DFT results

Ta3In5 in Im-3m / DFT (PBEsol) (remark: doubtful: the cell and its end members may not have kept one structure) / ΔH_mix from the Im-3m end members Ta and In: 388.7 meV/atom